First-principles data

We ran HSE on a neutral Rh-on-La antisite in LaRhSn5 [P4/mmm] (28-atom cell, from the pure elements) (remark: doubtful: it includes the strain energy of another functional's geometry) and found that its formation energy is 2.05 eV.

When a neutral missing hafnium atom (site 2 of 2) in C1 Hf2 Sn1 [R3m] (28-atom cell, from the pure elements) is calculated with SevenNet-0 (machine-learned potential), the formation energy is 3.70 eV.

We ran GGA-PBEsol on a neutral Sc interstitial in Sc3Se [Pnma] (32-atom cell, Se-rich) and found that its formation energy is 3.63 eV.

When a neutral cobalt antisite on the platinum site (next to 2 Co, 2 Ni and 8 Pt) in Co2 Ni1 Pt6 [Fmmm] (27-atom cell, from the pure elements) is calculated with GGA-PBEsol, the formation energy is 0.17 eV.

We ran r²SCAN on a neutral hafnium interstitial in Hf1 N1 Ti1 [C2/m] (36-atom cell, from the pure elements) (remark: doubtful: the cell, or its vacuum, may be too small for this result) and found that its formation energy is 8.49 eV.

We ran r2SCAN+SOC on a neutral Si-on-Ge antisite (site 4 of 7) in Ge7Si2C3 [Cm] (36-atom cell, from the pure elements) (remark: doubtful: it includes the strain energy of another functional's geometry) and found that its formation energy is -0.56 eV.

When a neutral Ge vacancy in Sc4GeSe3 [I4/mmm] (32-atom cell, from the pure elements) is calculated with PET-OMat-S (machine-learned potential), the formation energy is 2.68 eV.

When a neutral gallium interstitial in Au1 Ga5 Te8 [C2] (56-atom cell, from the pure elements) is calculated with r²SCAN (remark: doubtful), the formation energy is 1.45 eV.

When a neutral missing ytterbium atom in Mg1 Sn1 Yb1 [P31m] (27-atom cell, from the pure elements) is calculated with r²SCAN (remark: doubtful), the formation energy is 2.19 eV.

When a neutral indium antisite on the antimony site (site 3 of 5) in Al4 In2 P1 Sb5 [P1] (24-atom cell, from the pure elements) is calculated with r²SCAN (remark: doubtful), the formation energy is 2.13 eV.

We ran rSCAN on a neutral antimony antisite on the gallium site in Ga3 Ge2 O14 Pb3 Sb1 [P321] (46-atom cell, from the pure elements) (remark: doubtful: it includes the strain energy of another functional's geometry) and found that its formation energy is 2.84 eV.

We ran r²SCAN on a neutral missing platinum atom (site 2 of 4) in Pt4 S1 Se2 Te5 [P3m1] (36-atom cell, from the pure elements) (remark: doubtful: it includes the strain energy of another functional's geometry) and found that its formation energy is 1.85 eV.